Calculated properties

## NiCoSi4 in P4/mmm, no. 123, (101) slab, 6.2 Å film
GGA-PBE results
surface energy: 1.24 J/m²

## cubic BAs in F-43m, (110) surface, 15.3 Å film
GGA-PBE results
surface energy: 1.46 J/m²

## W4Ag in I4/mmm, (110) surface, 9.1 Å film
LDA results
remark: doubtful: it includes the strain energy of another functional's geometry
surface energy: 2.84 J/m²

## Cu2MoTi in Pmn21, no. 31, (100) slab, 8.8 Å film
PET-OMat-S (machine-learned potential) results
surface energy: 1.69 J/m²

## Co3Mn in Pmmm, no. 47, (110) slab, 6.1 Å film
GGA-PBE results
surface energy: 2.10 J/m²

## Zn4CdSSe4 in Imm2, no. 44, (100) slab, 8.0 Å film
Stillinger-Weber (force field) results
surface energy: 0.94 J/m²

## low-temperature Ir2LaSi2, (100) slab, 6.2 Å film
r²SCAN results
remark: doubtful: it includes the strain energy of another functional's geometry
surface energy: 1.88 J/m²

## CoScSi in Pnma, no. 62, (010) slab, 6.0 Å film
GGA-PBE results
surface energy: 2.03 J/m²

## hcp Cu in P63/mmc, (0001) surface, 12.5 Å film
GGA-PBEsol results
surface energy: 1.62 J/m²
experiment: Cu (Fm-3m): mean surface energy = 1.67 J/m²

## α′-gallium sesquisulfide in Cc, no. 9, (010) slab, 6.4 Å film
LDA results
remark: doubtful: it includes the strain energy of another functional's geometry
surface energy: 0.55 J/m²

## rutile GeO2 in P42/mnm, (110) surface, 12.5 Å film
LDA results
remark: doubtful: it includes the strain energy of another functional's geometry
surface energy: 1.28 J/m²

## MgCu2O3 in Pmmn, (100) surface, 8.0 Å film
GGA-PBEsol results
surface energy: 0.86 J/m²

## AlSc5N6 in C2/m, no. 12, (100) slab, 13.4 Å film
PET-OMAD-S (machine-learned potential) results
surface energy: 1.22 J/m²

## eta-Hf3N2 in R-3m, no. 166, (11-20) slab, 11.2 Å film
GGA-PBEsol results
surface energy: 2.67 J/m²

## CoB (cobalt monoboride) in Pnma, no. 62, (010) slab, 4.6 Å film
MACE-MPA-0 (machine-learned potential) results
surface energy: 2.66 J/m²

## MgLa2TiO6 in P21/c, (010) surface, 11.1 Å film
PET-OMAD-S+D3(BJ) (machine-learned potential) results
surface energy: 1.36 J/m²